formula & system & method & remark & result \\
\hline
amorphous InGaZnO4 of low density (5.24 g/cm³) & Ga atom (neighbours O at 1.84, 1.89, 1.97 and 2.15 Å; H at 1.65 Å; nearest metal In at 3.03 Å; 1.65 Å from the defect) at an O vacancy holding one H (charge -1; as H on metal; the missing O was bonded to 1 In, 1 Ga and 1 Zn; nearest metals Ga at 1.7 Å, Zn at 1.9 Å, Zn at 2.9 Å, In at 3.2 Å and In at 3.6 Å) & DFT-r2SCAN & such values missed their lab check; a learned potential made the glass; it may ionize in a larger cell; metals trap two of the electrons, and in HSE06 such forms are almost never as stable as charge +1; the sign means little, as η is near 1 & C_Q(⁷¹Ga) -11.7 MHz; asymmetry parameter of the nuclear quadrupole interaction 0.86 \\
amorphous SiO2 with 4.1 OH per nm² & reaction O-H* + HfCp(NMe2)3 → O-Hf(C5H5)(NMe2)2* + HNMe2 (HfCp(NMe2)3 = (cyclopentadienyl)tris(dimethylamido)hafnium) at a full inhibitor layer of 2,2,6,6-tetramethyl-3,5-heptanedione (enol) (bound by Hthd + OH* → C11H19O2* + H2O; 1.4 per nm²), less one molecule per cell,, 1.45 nm² cell & r²SCAN+rVV10 & not checked against measurements; one patch of a glass that a learned potential made; the slab has a lower form & E(adsorbed products) − E(separated reactants) -1.80 eV; overall energy change of reaction from isolated reactants to isolated products -1.61 eV \\